Computed values

MgAg2GeO4 (space group Pc) / r2SCAN+rVV10 / enthalpy of formation -1.51 eV per atom
NaCdBi (space group Pnma) / PBEsol / magnetic moment 0.00 Bohr magnetons per atom
MnTiAs (space group P-62m), (10-11) face / r2SCAN+rVV10 / γ_surf 1.91 J m-2
SnIn2ZnP4 (space group I-4) / r²SCAN / volume 24.1 Å3/atom
HfMn2Se6 (space group P-3m1) / r2SCAN+rVV10 / volume 22.4 Å3/atom
HgCa18Sr8O27 (space group R-3m), (01-12) face / r²SCAN / γ_surf 0.68 J m-2
MnNa2O3 (space group C2/m) / r2SCAN+rVV10 / volume 10.1 Å3/atom
AlTm2C (space group P6_3/mmc) / r²SCAN / volume 20.8 Å3/atom
NbBO4 (space group F-43m) / HSE06 / theoretical lowest direct bandgap 6.46 eV / theoretical SOC-corrected band gap 6.14 eV / D_calc 2.57 g/cm3 / decomposition energy ΔEd (compound minus competing phases) 83 meV atom⁻¹; vs lab value: NbBO4 (zircon type, I41/amd): density 5.27 g/cm³ (X-ray density)
GeSb2Te4 (space group R3m) / HSE06 / theoretical electronic band gap 0.21 eV
CoFe6Ge (space group R-3m) / r²SCAN / D_calc 8.20 g/cm3 / decomposition energy ΔEd (compound minus competing phases) 20 meV atom⁻¹ / E_coh 4.66 eV per atom / density of states at the Fermi energy 0.54 per eV per atom
TaTi2C3 (space group Immm) / r²SCAN / enthalpy of formation -0.95 eV per atom
Al3TaZr4 (space group I4/mcm) / r²SCAN / highest magnetic moment on any atom 0.35 Bohr magnetons / μ_0M_s 0.00 T / abs(P(EF)) 0.00 % / energy of the lowest non-ferromagnetic order relative to the ferromagnetic state -11 meV per magnetic atom
Sc2AgAl (space group P4/mmm) / r2SCAN+rVV10 / magnetic moment 0.00 Bohr magnetons per atom
IrU2 (space group C2/m) / r²SCAN / highest magnetic moment on any atom 0.19 Bohr magnetons / μ_0M_s 0.00 T / abs(P(EF)) 0.00 % / energy of the lowest non-ferromagnetic order relative to the ferromagnetic state -26 meV per magnetic atom
Pd3S4 (space group R-3m) / r2SCAN+rVV10 / shear modulus of elasticity 31 GPa / Young's modulus E 81 GPa
Ti2Ba3O7 (space group I4/mmm) / r2SCAN+rVV10 / volume 14.1 Å3/atom
GaSr2N (space group Pnma) / HSE06 / D_calc 4.38 g/cm3 / decomposition energy ΔEd (compound minus competing phases) 50 meV atom⁻¹
Pd9TiLa2 (space group P4/mmm), (001) face / r²SCAN / γ_surf 1.40 J m-2
SnScTe3 (space group P2_1/m) / r2SCAN+rVV10 / E_exfol 19.0 meV/Å² / exfoliation energy without dispersion correction 4.35 meV/Å²
russellite WBi2O6 / r2SCAN+rVV10 / magnetic moment 0.00 Bohr magnetons per atom
FeV2Ge (space group Ama2) / r²SCAN / K0 172 GPa
FeLaTeO6 (space group P312) / r2SCAN+U / highest magnetic moment on any atom 4.02 Bohr magnetons / μ_0M_s 0.00 T / energy of the lowest non-ferromagnetic order relative to the ferromagnetic state -2 meV per magnetic atom
Zr5HfN6 (space group C2/m) / r²SCAN / magnetic moment 0.00 Bohr magnetons per atom